{"compound": "triclinic TaCd8Hg3Se12", "space_group": "P1", "method": "r²SCAN+rVV10", "V/N [A^3/atom]": 28.8}
{"compound": "tetragonal In3MgK", "space_group": "I-4m2", "method": "r2SCAN", "V/N [A^3/atom]": 29.2}
{"compound": "orthorhombic BiAsS3", "space_group": "Pnma", "method": "r2SCAN", "high-frequency relative permittivity": 10.76}
{"compound": "tetragonal Pt2Si", "space_group": "I4/mmm", "system": "P_i", "method": "r2SCAN", "change in cell volume induced by one extra phosphorus atom [Å^3]": 19.9, "net spin moment change of the simulation cell after inserting one phosphorus atom [Bohr magnetons]": 0.00}
{"compound": "tetragonal Ga2SiTe", "space_group": "I-42d", "method": "r²SCAN with spin-orbit coupling", "electronic band gap E_g at the r²SCAN+SOC level [eV]": 0.95}
{"compound": "YCuTeS", "space_group": "P21/c", "method": "r²SCAN+rVV10", "formation enthalpy [eV per atom]": -1.37}
{"compound": "CuRh2Se4", "space_group": "Fd-3m", "method": "r²SCAN+rVV10", "bulk modulus [GPa]": 106}
{"compound": "orthorhombic MgP2", "space_group": "Pna21", "method": "r2SCAN", "hydrogenic donor ionization energy E_D [meV]": 141.2, "hydrogenic donor radius [angstrom]": 6.0, "static relative permittivity ε_r screening a point charge": 8.5}